Calculated properties

- ordered Ba0.5Sr0.5Si2 [I-4m2], (100)-oriented surface, d_slab = 9.0 Å: PBE+D3(BJ) DOS within ~0.2 eV of EF 0.400 states/eV per atom
- NiSi, slab model of the (100) surface, about 8 Å thick, with aluminum in place of the outermost silicon: GGA-PBEsol DOS within ~0.2 eV of EF 0.546 states/eV per atom
- face-centered cubic Cs, (110)-oriented surface, d_slab = 16.1 Å: GGA-PBEsol DOS within ~0.2 eV of EF 1.224 states/eV per atom
- MoReS2Se2 [Cm], freestanding sheet, 2-layer: vdW-DF-cx DOS within ~0.2 eV of EF 0.441 states/eV per atom
- Ta4SeS [P4mm], sheet, 2 layers: PBE+D3(BJ) DOS within ~0.2 eV of EF 0.562 states/eV per atom
- rock-salt ThSb, (001)-oriented surface, d_slab = 9.4 Å: r²SCAN DOS within ~0.2 eV of EF 0.584 states/eV per atom
- MoCo3 [Pm-3m], (111) surface, 8.2 Å film: r²SCAN (remark: doubtful) DOS within ~0.2 eV of EF 0.745 states/eV per atom, spin polarization P close to the Fermi level -51.68 %, largest single-site spin moment (m_max) 1.048 μ_B
- YNi2Si2 [I4/mmm], (100)-oriented surface, d_slab = 7.9 Å: r²SCAN DOS within ~0.2 eV of EF 0.623 states/eV per atom